DFT results

Q: What does HSE06 at r2SCAN's lattice give for B replacing Si next to F replacing O in α-quartz silica (charge 0, C1 symmetry, local vibrational mode: the 2nd highest of 5) (remark: its lab check passed, but had no case like this)?
A: The harmonic frequency ω is 1361 cm⁻¹.

Task: estimate the rev-vdW-DF2 result for the band of the bend of SiH bonded to three Si (mixed with the Si-N stretch of NH2 bonded to Si; 7 modes per cell) at the reacting site after the step N-H* + HfCl4 → N-HfCl3* + HCl on Si(100)-(2×1), with one NH2 and one H on each dimer, and every NH2 on the same side of the row (1.2 nm² cell) (remark: the product may have lower forms; less sure, as it couples to atoms that were held).
Answer: harmonic vibrational frequency (intensity-weighted average) 596 cm⁻¹

Task: estimate the RPBE at r2SCAN's lattice result for Al on Hf's site next to Si on Hf's site in monoclinic HfO2 (P21/c) (charge -1, C1 symmetry, local vibrational mode: the 3rd highest of 3) (remark: its lab check passed, but had no case like this; may lie within the host's longitudinal optical band).
Answer: harmonic frequency ω 831 cm⁻¹

Q: What does HSE06 at r2SCAN's lattice give for Si replacing Ga next to an In monovacancy in IGZO (No. 10) (Ga and Zn ordered in rows, charge -2, C1 symmetry, local vibrational mode: the 2nd highest of 4, mainly a stretch of O-Si) (remark: its lab check passed, but had no case like this)?
A: The harmonic frequency ω is 886 cm⁻¹.

Task: estimate the DFT-r2SCAN result for Cl on C's site next to interstitial H in 4H-SiC (P63mc) (4H polytype, charge -1, C1 but nearly Cs symmetry, local vibrational mode: the highest of 3, mainly a stretch of Si-H).
Answer: harmonic frequency ω 2186 cm⁻¹ and harmonic LVM frequency ω after D-for-H substitution at the defect 1565 cm⁻¹

Task: estimate the HSE06 at r2SCAN's lattice result for C replacing N next to a N monovacancy in β-silicon nitride (charge +2, C1 but nearly Cs symmetry, local vibrational mode: the only one, mainly a stretch of Si-C) (remark: the structure may be metastable in r2SCAN).
Answer: harmonic frequency ω 1217 cm⁻¹

Task: estimate the rev-vdW-DF2 result for the band of the rock of CH3 bonded to N (the 2nd highest in wavenumber of 3 such; one mode per cell) at the reacting site after the step SiMe3(NMe2) → SiMe3* + NMe2* on α-Al2O3(0001) surface without adsorbates (1.4 nm² cell) (remark: such values missed their lab check in r2SCAN+rVV10; the product may have lower forms).
Answer: harmonic frequency ω 1123 cm⁻¹

Task: estimate the rev-vdW-DF2 result for the band of the symmetric N-H stretch of weakly hydrogen-bonded NH2 bonded to Al (4 modes per cell) at the reacting site after the step N-H* + MoO2Cl2 → N-MoO2Cl* + HCl on AlN(10-10) passivated with one NH2 group on every outermost Al and one H atom on every outermost N (0.9 nm² cell) (remark: the product may have lower forms).
Answer: harmonic vibrational frequency (intensity-weighted average) 3327 cm⁻¹

Q: What does HSE06 at r2SCAN's lattice give for Ge on Ga's site next to O on N's site in wurtzite GaN (P63mc) (charge 0, Cs symmetry, local vibrational mode: the only one, in a phonon gap) (remark: its lab check passed, but had no case like this)?
A: The harmonic frequency ω is 355 cm⁻¹.

Task: estimate the rev-vdW-DF2 result for the band of the symmetric C-H stretch of CH3 bonded to C (one mode per cell) at the reacting site after the step EtSH → SEt* + H* (EtSH dissociates at a bond to H) on bare Cu(111) (0.9 nm² cell) (remark: such values missed their lab check in r2SCAN+rVV10; the product may have lower forms).
Answer: harmonic frequency ω 2913 cm⁻¹